Calculated properties

In4PAs3 in Pmn21 was studied in HISS, where its calculated smallest direct gap equals 0.903 eV.
CaGa$_{3}$Mg (1 0 0) in I$\bar{4}$m2 (4.2 Å thick) was studied in HSE06 hybrid DFT, where its E$_{vac}$ − E$_{F}$ equals 3.32 eV.
The (101) surface of Ca4PtAu in P4/mmm (4.0 Å film) was studied in mBEEF, where its E$_{vac}$ − E$_{F}$ equals 2.64 eV.
Within DFT (PBEsol), a neutral vacant B site (Va$_\text{B}$) in B$_{2}$Co$_{5}$Si in Fmmm (relative to the pure elements, supercell of 32 atoms) (remark: doubtful: it relaxed to a cell whose proportions differ from the given one's by over 8%) is found to have an energy of formation of 1.41 eV.
SeTe$_{2}$Zn$_{3}$ in P6$_{3}$mc was studied in PET-OMat-S (machine-learned potential), where its cell volume per atom equals 27.6 Å^3/atom.
Within r2SCAN meta-GGA, CaGa$_{2}$In$_{2}$ (1 0 0) in I4/mmm (4.6 Å thick) is found to have a surface energy per unit area of 0.61 J/m².
Within r2SCAN+rVV10+SOC, a sheet of PbBi2Po4 in R-3m (2 layers) is found to have an E$_{vac}$ − E$_{F}$ of 4.36 eV.
A Ru atom occupying a W lattice site (Ru$_\text{W}$) in As$_{2}$W in C2/m (1/12 substitution) was studied in TM, where its electronic density of states near the Fermi level (within about 0.4 eV) equals 0.384 states/eV per atom.